Computed values

thermal Ru ALD on Ru(0001) using sequential pulses of CpRu(CO)2Et, O2 and NH3, doses: 10 Pa for 2 s then 100 Pa for 10 s then 100 Pa for 10 s, with 5 s purges by a mean-field microkinetic model on RPBE//rev-vdW-DF2 (worse than guessing on published processes) (remark: this model missed its lab check; the model has no sink for the precursor's carbon, so any that stays limits growth; no growth of Ru, with solid RuO2 favoured; that may be false, as this functional puts deposition too far uphill) -> net Ru gain per ALD cycle at a substrate temperature of 100 °C 0.00 atoms/nm², net Ru gain per ALD cycle at a substrate temperature of 200 °C 0.00 atoms/nm²
scission of surface-bound CC(CF3)O into surface-bound CF3CO and a carbon adatom on Ir(211) by harmonic transition-state theory on rev-vdW-DF2 (remark: this method missed its lab check on barriers) -> base-10 logarithm of the forward reaction rate constant in s⁻¹ at 200 °C 3.0, base-10 logarithm of the forward reaction rate constant in s⁻¹ at 300 °C 4.8, base-10 logarithm of the forward reaction rate constant in s⁻¹ at 400 °C 6.0, lg(k_rev/s⁻¹) at 300 °C, site-normalised, unit coverages 2.2
(001) face of silicon (2×1 structure, rest of the surface covered with H), band of the bend of SiH bonded to three Si (2 modes per cell) at the reacting site after the step Si2H6(g) → Si2H5* + H* (at the two atoms of one dimer (bare Si and bare Si)), 2.4 nm² supercell by GGA-PBEsol (remark: not checked against measurements; the product may have lower forms) -> IIR per cell (E ⊥ surface) 0.3 km/mol
amorphous InGaZnO4, O atom (of a hydroxyl; neighbours Ga at 1.87 Å (which has 5 O), In at 2.10 Å (6 O); H at 0.995 Å; 1.0 Å from the defect) at interstitial H (charge +1; as a hydroxyl; nearest metals Ga at 2.3 Å, In at 2.6 Å, Ga at 2.6 Å, Zn at 2.7 Å and Ga at 2.9 Å) by r²SCAN (remark: such values missed their lab check; a learned potential made the glass) -> nuclear quadrupole coupling constant C_Q of ¹⁷O 5.99 MHz, quadrupolar asymmetry 0.66
gas-phase dissociation InMe2(NCO)⁻ → InMe2⁻ + NCO by ωB97M-V//ωB97X-D3(BJ) (remark: not checked against measurements) -> dissociation energy at 0 K 3.91 eV
amorphous phase of In-Ga-Zn-O with 5:1:6 cation stoichiometry, In atom (with a share of the trapped electrons; neighbours O at 2.11, 2.14, 2.22 and 2.28 Å; nearest metal In at 3.09 Å; 3.44 Å from the defect) at interstitial H (charge -1; as a hydroxyl; nearest metals In at 2.5 Å, In at 2.6 Å, Zn at 2.6 Å, Zn at 2.7 Å and In at 2.9 Å) by LAK ΔSCF on r2SCAN geometries (remark: not checked against measurements; a learned potential made the glass; it may ionize in a larger cell; metals trap two of the electrons, and in HSE06 such forms are almost never as stable as charge +1; includes a lasting rearrangement of the glass; without the cell's charged background, about 0.2 eV higher per unit of positive charge) -> In 3d binding energy relative to the average for indium in the defect-free film -0.22 eV
bare β-Si3N4(0001), band of the torsion of CH3 bonded to C (mixed with the torsion of CH3 bonded to N; one mode per cell) at the reacting site after the step Hf(NEtMe)4 → Hf(NEtMe)3* + NEtMe*, 1.5 nm² cell by r2SCAN+rVV10 (remark: not checked against measurements; the product may have lower forms; less sure, as it couples to atoms that were held) -> IIR per cell (E ⊥ surface) 1.1 km/mol
wurtzite Al0.67Sc0.33N containing 8.33 at.% yttrium relative to total cations, (0001) film, biaxial strain ε = -1%, one quasi-random cation arrangement in an Al28Sc16Y4N48 cell by DFT-LDA (remark: not checked against measurements) -> c-axis longitudinal speed of sound under open-circuit conditions 8.23 km s⁻¹